First-principles data

amorphous InGaZnO4 with a low mass density of 5.53 g cm⁻³, 24 Ga atoms, defect-free quenched configuration #5; r²SCAN (remark: not checked against measurements; a learned potential made the glass); standard deviation of the initial-state Ga 1s core-level shift across atoms 0.27 eV; most negative deviation of the initial-state gallium 1s binding energy from its mean -0.54 eV; maximum ΔEB(Ga 1s) (initial-state, relative to the atoms' mean) 0.54 eV